DFT results

* Mg2Zn2SSe3 in R3m, on the lattice of Cd2Zn2SSe3: HSE calculated lowest direct bandgap 2.549 eV
* LiMnIrO6 in P-31c: HSE (remark: doubtful) calculated band gap E_g 0.0 eV
* CdH12TeO9 in R3: MACE-MPA-0 (machine-learned potential) lowest zone-center optical phonon frequency (negative if imaginary) 69.39 cm⁻¹
* Ni3AlSn2 in P4/mmm, at 2.5 GPa: WC calculated band gap E_g 0.0 eV
* NpP in Fm-3m: HSE net magnetization 1.8 μB per atom
* GaBN2 in P-6m2, at 3 GPa: LDA volume 11 Å^3/atom
* Ti2TaSi3 in Cmmm: PET-MAD-S 1.6 (machine-learned potential) lowest zone-center optical phonon frequency (negative if imaginary) -54.71 cm⁻¹
* Mo3Rh2Cu3 in R32: r²SCAN-L density of states within about 0.2 eV of the Fermi energy 0.767 states/eV per atom
* NbAl2Co in I4/mmm, antiferromagnetic order between adjacent (001) planes: GGA-PBEsol cell length a 3.800 angstrom, c 7.931 angstrom, mass density 5.969 g/cm3, mean nearest-neighbor separation 2.687 angstrom
* AuAlSiSe4 in I-4: TASK directionally averaged hole effective mass (harmonic mean) 1.044 mₑ
* CrAs2 in Pnn2: MACE-MPA-0+D3(BJ) (machine-learned potential) (remark: doubtful: it relaxed to a cell whose proportions differ from the given one's by over 8%) G_H 70.61 GPa, E_Hill 176.1 GPa, VRH Poisson's ratio 0.247, aggregate compressional wave velocity V_P 5.530 km s⁻¹, shear sound speed (polycrystalline) 3.206 km s⁻¹, Debye temperature from elastic constants 418.1 K
* Ir2CoCuAl2 in P4mm: GGA-PBEsol net magnetization 0.0 μB per atom
* CoAgInBi in Pmn2_1, uniaxially strained by -1.5% along [100]: GGA-PBEsol volume 20 Å^3/atom
* TiSn4S4Se6 in P3m1: r²SCAN+D3(BJ) directionally averaged hole effective mass (harmonic mean) 0.575 mₑ, median photon energy of the optical transitions 4.263 eV
* TaCrW in P-4m2: BLYP (remark: doubtful: it includes the strain energy of another functional's geometry) formation enthalpy 0.0 eV per atom
* PdPtGe in P63mc: AM05 formation enthalpy -0.5 eV per atom